Simulation summary

A Li_i center in CN4Si2 (space group Aea2) was studied in r2SCAN with HSE06 band edges (remark: a lower state may be missing; the carriers may be the host's own; a further charge may be stable), where its sole stable charge state equals 1 e.
rutile-type TiO2 (C2 structure, (100) film constrained to the MoO2 lattice, directions refer to the ideal rutile unit cell) was studied in DFT-LDA (remark: the same calculation in PBEsol on the r2SCAN+rVV10 structure missed its lab check; one mode may be slightly unstable), where its optical dielectric constant along the a axis equals 6.82, its high-frequency dielectric constant along b equals 7.23 and its clamped-ion dielectric constant in the c direction equals 8.86.
An O atom (bonded to 2 In and 1 Ga; 3.58 Å from the defect) at an O vacancy (charge +2; the missing O was bonded to 2 In and 1 Zn; nearest metals In at 1.9 Å, In at 2.3 Å, Zn at 2.4 Å, Ga at 3.4 Å and Ga at 3.5 Å) in a-InGaZnO4 was studied in HSE06 on r2SCAN geometries (remark: such values missed their lab check; a learned potential made the glass; includes a lasting rearrangement of the glass), where its C_Q(¹⁷O) equals 5.44 MHz.
the gas-phase dissociative ionization e⁻ + dmp → (CH3)2NCH2CH2 + CH2⁺ + 2 e⁻ (parent molecule: 3-dimethylaminopropyl radical) was studied in CCSD(T)//ωB97X-D3(BJ) (remark: not checked against measurements), where its thermodynamic threshold energy at 0 K equals 14.51 eV.
the gas-phase reaction RuO4 + Si(OH)3(Si(OH)3) → RuO2(OSi(OH)3)2 (second reactant: a molecular model of an oxygen vacancy, which is an Si-Si bond; surface modeled: silica) was studied in ωB97M-V//ωB97X-D3(BJ) (remark: not checked against measurements), where its 298 K reaction enthalpy equals -546.4 kJ mol⁻¹, its reaction Gibbs free energy (T = 100 °C, p = 1 bar) equals -482.7 kJ mol⁻¹, its reaction Gibbs free energy (T = 200 °C, p = 1 bar) equals -464.9 kJ mol⁻¹, its reaction Gibbs free energy (T = 300 °C, p = 1 bar) equals -447.1 kJ mol⁻¹ and its reaction Gibbs free energy (T = 400 °C, p = 1 bar) equals -429.4 kJ mol⁻¹.
Within optB88-vdW//r2SCAN+rVV10, the reaction O-H* + MoOCl4 → O-MoOCl3* + HCl on disordered RuO2 layer on Ru(0001), with 3.8 OH per nm² (a model of ruthenium's native oxide) (1.57 nm² surface unit cell) (remark: r2SCAN+rVV10 missed its lab check on barriers; includes a rearrangement of the surface; its electronic state is in doubt; one patch of a glass that a learned potential made; other bonds change too) is found to have an activation barrier relative to the adsorbed state of 0.80 eV.
Within ωB97X-D3(BJ), the transition state of the gas-phase reaction HfCpCl3 + Si(OH)2(OSiH3)2 → Hf(OSi(OH)(OSiH3)2)CpCl2 + HCl (singlet path; second reactant: a molecular model of a geminal silanol; surface modeled: silica) is found to have a r_H–Cl (forming bond) of 1.38 angstrom and a Mayer bond order of the incipient H···Cl bond of 0.74.
polar orthorhombic (Pca21) ZrO2 with Er on 6.25% of the cation sites and compensating vacancies on 1.56% of the O sites (biaxially strained (+2%) (001) film, one Zr30Er2O63 special quasi-random supercell, monodomain state, direction 1 the long axis and direction 3 the polar axis, with P measured from fluorite) was studied in r2SCAN+rVV10 (remark: not checked against measurements), where its piezoelectric stress constant e33 equals -2.07 C m⁻², its piezoelectric stress constant e31 equals -2.61 C m⁻², its piezoelectric stress constant e32 equals -2.04 C m⁻², its piezoelectric stress constant e15 equals -0.47 C m⁻² and its piezoelectric stress constant e24 equals 0.54 C m⁻².
Within RPBE, a W_Mo center in AlMo3 (space group Pm-3n) (remark: not checked against measurements) is found to have a relative formation energy of W (most stable site = 0) under extreme Mo-rich conditions, at which a native defect forms at no energy cost of 0.32 eV, a relative formation energy of W (most stable site = 0) under extreme Al-rich conditions, at which a native defect forms at no energy cost of 0.00 eV and an E_f − E_f,min for W sites at mid-range chemical potentials of 0.00 eV.
An In atom (bonded to 6 O and 1 H; to 6 O without the defect; 2.35 Å from the defect) at an O vacancy holding two H (charge 0; as two H on metals; the missing O was bonded to 3 In; nearest metals In at 2.0 Å, In at 2.2 Å, In at 2.3 Å, Ga at 3.0 Å and Zn at 3.1 Å) in amorphous In-Ga-Zn-O (In:Ga:Zn = 4:2:3) was studied in r²SCAN (remark: not checked against measurements; a learned potential made the glass; with the core hole its sign may differ), where its initial-state contribution to the In 1s binding energy shift from the average over In atoms in the defect-free film equals -0.10 eV and its defect-induced initial-state shift in the In 1s binding energy of the same atom equals 0.06 eV.
Within LAK on r2SCAN geometries, an O atom (neighbours Ga at 1.84 Å (which has 5 O), Ga at 1.87 Å (5 O), In at 2.19 Å (6 O); H at 2.29 Å; 2.29 Å from the defect) at interstitial H (charge 0; as H on metal; nearest metals Ga at 2.0 Å, Ga at 2.7 Å, Ga at 2.8 Å, Ga at 3.0 Å and Ga at 3.1 Å) in amorphous ternary oxide containing indium and gallium in a mole ratio of 1 to 2 (remark: a learned potential made the glass; this form is never the stable one in HSE06) is found to have a s contribution to the local spin moment in the PAW sphere of 0.003 electrons and a p contribution to the atom's net spin in its projector augmented-wave (PAW) sphere of 0.046 electrons.
Within r²SCAN, a N_i center in beta-N4Si3 (charge state -3) is found to have a Bader partial charge q on one nitrogen atom lying 0.0 Å from the defect center of -2.31 e, an average Bader charge of 3 Si atoms 1.7 Å from the defect center of 3.07 e, an average Bader charge of 2 N atoms 2.5 Å from the defect center of -2.31 e, a Bader partial charge q on one nitrogen atom lying 2.6 Å from the defect center of -2.31 e, an average Bader charge of 6 N atoms 2.8 Å from the defect center of -2.32 e and an average Bader charge of 3 Si atoms 3.2 Å from the defect center of 3.08 e.
Within CCSD(T)//ωB97X-D3(BJ), the reaction AsH2(g) → AsH(g) + H(g) (remark: not checked against measurements) is found to have a dissociation energy at 0 K of 2.90 eV.
Within rev-vdW-DF2, cleavage of CH2NH2* into CH2* and NH2* on PtSi(011) terminated by Si (axis convention b < a < c) is found to have a length of the breaking C-N bond in the transition state of 2.19 angstrom, an imaginary frequency of the transition state (magnitude, rigid slab) of 380 cm^-1, a Bader charge on the adsorbate in the transition state (net) of -1.07 e and a ΔE_ZPE‡ for the forward reaction of -0.14 eV.
Within r2SCAN + a wind-force scattering model, the hop of a single Co impurity into an adjacent Cu vacancy in Cu (space group Fm-3m) (d = 2.53 Å, Δ(x, y, z) = (0, 0.5, 0.5) in fractional coordinates) (remark: this method missed its lab check; the saddle point is unconfirmed; rough, as its electronic state may switch along the path; the functionals differ widely) is found to have an electron-wind coefficient K = Z*_wind ρ for current along the jump (negative for a push along the electron flow) of -122 μΩ cm.
Within r2SCAN on HSE06 geometries, B on C's site next to interstitial F in 4H-SiC (space group P63mc) (4H polytype, charge +1, spin 1/2, on the quasi-cubic site of C, about Cs symmetry, nucleus: C with 4 Si at 1.87 to 1.92 Å, 3.15 Å from the atom with the most spin, mean of 2 alike) is found to have a spin-up minus spin-down electron count in the atom's Voronoi cell of 0.032 electrons.